Simulation summary

When Na2Li2Ta3NbO12 [R3] is calculated with MACE-MPA-0 (machine-learned potential) (remark: doubtful: the cell and its end members may not have kept one structure), the energy of mixing from NaLiNb2O6 and NaLiTa2O6 in the R3 structure is -1.481 meV/atom.